tetragonal gallium aluminum phosphide (GaAlP2) in #115, (112) face by r2SCAN => ionization potential 5.77 eV